Calculated properties

formula  symmetry  functional  result
LaYNiPt  No. 38  r2SCAN meta-GGA  real part of the dielectric constant at a wavelength of 633 nm -0.91; imaginary part of the dielectric function at 633 nm 18
Sr4MgFe3O12  No. 229  r2SCAN+U  unscreened Drude ħω_p 2.79 eV; solar absorptivity of the opaque material 67 %; T_lum (film thickness 10 nm) 57 %; interband ε2 averaged over 800–2500 nm 5.1
Sc3AgAu2  P-3m1  r2SCAN meta-GGA  dNN(Sc–Au) 2.84 Å; dNN(Sc–Ag) 2.93 Å
CaMnO3  No. 148  r2SCAN+U shifted to the HSE06 gap  direct optical absorption onset E_onset at 1 μm⁻¹ 3.97 eV; calculated onset–gap separation (E_onset − E_gap) 0.10 eV; direct optical absorption onset E_onset at 10 μm⁻¹ 4.03 eV; 589 nm absorption coefficient due to k-conserving transitions 0.00 per μm; maximum theoretical PV efficiency for a 0.5-micrometer-thick absorber (direct absorption only) 0.0 %
C13H20O3  P-1  r2SCAN+rVV10 shifted to the HSE06 gap  RI at 589 nm (vibration direction 26° from a) 1.59; refractive index n at 22° from [010] (λ = 589 nm) 1.62; n(589 nm) at 28° from c 1.70
Sc2TaFe  No. 99  r2SCAN meta-GGA  magnetic ordering (Curie) temperature 590 K; mean-field ordering temperature 735 K; Curie–Weiss temperature 735 K; width of the magnon spectrum 393 meV
SnMoF6  C2/m  r2SCAN+U  average Bader volume of Sn 20.6 Å³; average Bader volume of Mo 10.6 Å³; average Bader volume of F 17.0 Å³
CrMnRh4Al2  P4/mmm  r2SCAN meta-GGA  dNN(Cr–Rh) 2.59 Å; dNN(Rh–Al) 2.59 Å; dNN(Mn–Rh) 2.61 Å